formula	theory	remark	result
hexagonal C(0001) on top of cubic Cs₂PbCl₆(111)	r²SCAN+rVV10	this method failed a lab check: work of separation	work of separation 0.307 J/m²
Pd(111) in contact with Sn-terminated CaSnO₃(010)	r²SCAN+rVV10	this method failed a lab check: a work of adhesion's change between two substrates	work of separation 1.89 J/m²; work of adhesion (at most twice the metal's surface energy) 1.89 J/m²; contact angle 89.9 degrees